compound	space group	functional	remark	result
Lu$_{3}$ScSe$_{3}$O$_{4}$	Amm2	r2SCAN meta-GGA	doubtful: the k-mesh, or the interpolation on it, may be too coarse	hole mass (harmonic mean over directions) 0.100 m_e
SrAg$_{2}$PbCl$_{6}$	R$\bar{3}$	r2SCAN meta-GGA	doubtful	hole mass (harmonic mean over directions) 2.664 m_e
YScAs2O8	I-4m2	HISS	doubtful	hole mass (harmonic mean over directions) 2.727 m_e
K$_{2}$Ca$_{2}$BiAs	P4mm	DFT (PBEsol)	doubtful	hole mass (harmonic mean over directions) 1.812 m_e
Be$_{3}$CdZn$_{3}$Te$_{7}$	R3m	DFT (PBEsol)	-	hole mass (harmonic mean over directions) 0.380 m_e; shear modulus (Hill average) 26.26 GPa; Young's modulus (Hill average) 67.40 GPa; elastic constant C11 88.36 GPa; elastic constant C12 32.34 GPa
Pb$_{3}$MoO$_{6}$	R$\bar{3}$	r²SCAN+rVV10	-	hole mass (harmonic mean over directions) 0.519 m_e
Na$_{2}$Sn$_{2}$O$_{5}$	C2/m	r2SCAN meta-GGA	doubtful	hole mass (harmonic mean over directions) 3.315 m_e
Ba$_{4}$Po$_{3}$Te	Pm$\bar{3}$m	DFT (PBEsol)	-	hole mass (harmonic mean over directions) 0.299 m_e; shear modulus (Hill average) 16.41 GPa; Young's modulus (Hill average) 41.54 GPa; highest zone-centre vibration of the computed cell 94.48 cm⁻¹; energy of mixing from BaPo and BaTe in the Fm-3m structure 3.038 meV/atom; Poisson's ratio (Hill average) 0.266
PbZn2HgSe2Te2	Cm	DFT-LDA	-	hole mass (harmonic mean over directions) 0.627 m_e; shear modulus (Hill average) 11.84 GPa; Young's modulus (Hill average) 31.87 GPa; Poisson's ratio (Hill average) 0.346; longitudinal speed of sound in a polycrystal 2.661 km/s
InAl6N7	R3m	r2SCAN meta-GGA	-	hole mass (harmonic mean over directions) 0.780 m_e; shear modulus (Hill average) 111.7 GPa; Young's modulus (Hill average) 281.7 GPa; elastic constant C11 378.3 GPa; elastic constant C12 114.9 GPa
CsAlS$_{2}$	Ama2	DFT (PBEsol)	doubtful	hole mass (harmonic mean over directions) 2.874 m_e
Rb$_{2}$HfCl$_{2}$Br$_{4}$	C2/m	r2SCAN meta-GGA	doubtful	hole mass (harmonic mean over directions) 1.308 m_e
CsRbKBi	F$\bar{4}$3m	DFT-LDA	doubtful	hole mass (harmonic mean over directions) 0.641 m_e
PbCaF4	P4/mmm	GLLB-SC	doubtful	hole mass (harmonic mean over directions) 2.595 m_e
RbLi₂F₃	Immm	mBEEF	doubtful	hole mass (harmonic mean over directions) 2.385 m_e
Ca$_{2}$SrTi$_{2}$O$_{7}$	I4/mmm	r²SCAN+D3(BJ)	-	hole mass (harmonic mean over directions) 1.279 m_e